Computed values

Q: What does transition-state theory on r2SCAN+rVV10 (no better than guessing on published processes) give for the initial uptake of dichlorobis(cyclopentadienyl)hafnium after the inhibitor acetylacetone (enol) (100 Pa; a full layer wherever it stays) on clean W(110) vs. a-Si3N4 bearing 4.3 NH2/nm² and 4.3 NH/nm² (precursor at 10 Pa) (remark: this method missed its lab check on sticking probabilities; first steps on ideal surfaces, not a film's selectivity; one patch of a glass that a learned potential made; the limits are for a further step that takes 1 s or no time; the reference surface relaxed to a lower form; the slab has a lower form; this approach missed its lab check on selectivity; uptake on W(110) may be too high)?
A: The lower limit of log10 of the uptake-rate ratio W(110)/Si3N4 at 150 °C is -8.4, the lower limit of log10 of the uptake-rate ratio W(110)/Si3N4 at 250 °C is -9.9, the lower limit of log10 of the uptake-rate ratio W(110)/Si3N4 at 350 °C is -10.6, the log10(uptake rate on W(110) / uptake rate on Si3N4) at 150 °C, upper limit is 2.7, the log10(uptake rate on W(110) / uptake rate on Si3N4) at 250 °C, upper limit is 1.7 and the log10(uptake rate on W(110) / uptake rate on Si3N4) at 350 °C, upper limit is 1.2.